Formula, Case, Theory, Remark, Result
antiparallel bilayer of HfSe2 on ZrSe2 with its upper layer shifted 5/6 of the cell's long diagonal from AbC CbA stacking, "sites lettered from the bottom, anions in capitals, strained to a common lattice, AbC AcB is at 1/3", r²SCAN+rVV10, not checked against measurements, energy relative to AbC AcB stacking 42.60 meV per unit cell; interlayer spacing between the facing atomic planes 3.481 Å; electrostatic potential step (vacuum above minus below) 20.2 mV
180°-twisted heterobilayer of HfS2 atop ZrS2 with the stacking sequence AbC BaC, "stacking order: bottom → top, anions: uppercase, in-plane lattices: strained to match", HSE06-D3(BJ) on r²SCAN+rVV10 geometries, "not checked against measurements; sensitive to the layer spacing, which this method didn't relax", energy relative to AbC AcB stacking 3.02 meV per unit cell